DFT results

rev-vdW-DF2 run on TiSeS4 in P2/m, -3.6% biaxial strain in the (100) plane, other dimensions held finished: calculated energy band gap = 0.46 eV
r2SCAN+D3(BJ) run on MgAu2F12 (magnesium gold fluoride) in P-4m2 finished: calculated energy band gap = 1.74 eV
HSE06 run on ordered SrZr0.5Ti0.5O3 in C2/m finished: calculated energy band gap = 4.20 eV
HSEsol run on Cr-W-Mo compound Cr3W6Mo2 in C2/m finished: calculated energy band gap = 0.00 eV
HSE06 run on GeSi2 in P-3m1, -2.4% biaxial strain in the (0001) plane finished: calculated energy band gap = 0.63 eV
GGA-PBEsol run on cubic NpPd3 finished: calculated energy band gap = 0.00 eV
r²SCAN run on CsLi2AsO4 in I-42m finished: calculated energy band gap = 4.18 eV
WC run on Zr-Rh-Al-Ga compound Zr3Rh3Al2Ga in Amm2 finished: calculated energy band gap = 0.00 eV
HSE06 run on Bi2Te3 (bismuth telluride) in R-3m, at 1 GPa finished: calculated energy band gap = 0.00 eV [lab value: Bi2Te3 (tellurobismuthite, R-3m) at ambient pressure: band gap = 0.15 eV]
HSE06 run on MgCd4Zn2Te7 (magnesium cadmium zinc telluride) in Imm2 finished: calculated energy band gap = 1.82 eV
mBEEF run on scheelite-type BaWO4 in I41/a finished: calculated energy band gap = 5.18 eV
r²SCAN run on Ti-W-Al compound TiWAl10 in P312, +0.5% biaxial strain in the (0001) plane finished: calculated energy band gap = 0.00 eV
GGA-PBEsol run on Mn-Co-Zn compound MnCo2Zn3 in Cmmm, +0.5% biaxial strain in the (001) plane finished: calculated energy band gap = 0.00 eV
HSE06 run on K2InBiI6 in R3 finished: calculated energy band gap = 1.86 eV
GGA-PBEsol run on Sc-Fe-Ag compound Sc6FeAg2 in Amm2, -0.8% biaxial strain in the (010) plane finished: calculated energy band gap = 0.00 eV
B1WC run on In3P2As in P-4m2, P-4m2 order with 44% unlike pairs finished: calculated energy band gap = 0.97 eV